Calculated properties

formula	system	theory	theoretical gap between the highest occupied and lowest unoccupied levels of the unreacted thin slab (surface states included) [eV]	vacuum-referenced highest occupied level of the unreacted slab [eV]	slab ε_LUMO referenced to the vacuum level (before reaction) [eV]	theoretical E_gap (thin slab, incl. surface states, TS) [eV]	theoretical thin-slab band gap including surface states after the reaction and removal of any gaseous product [eV]	highest occupied level of the slab relative to the vacuum level after the reaction and removal of any gaseous product [eV]
α-cristobalite SiO2(101) at a hydroxyl coverage of 4.9 nm⁻² (one OH per silanol Si)	reaction Zr-O-H* + Sn(NMe2)4 → Zr-O-Sn(NMe2)3* + HNMe2 (next cycle's ligand exchange; following O-H* + ZrCl4 → O-ZrCl3* + HCl and then O-ZrCl3* + H2O → O-ZrCl2(OH)* + HCl and then O-ZrCl2(OH)* + H2O → O-ZrCl(OH)2* + HCl and then O-ZrCl(OH)2* + H2O → O-Zr(OH)3* + HCl; the grafted Zr is bonded to one O and one OH of the surface), 1.63 nm² surface cell	HSE06-D3(BJ)//r²SCAN+rVV10	7.48	-8.62	-1.14	4.36	3.78	-5.18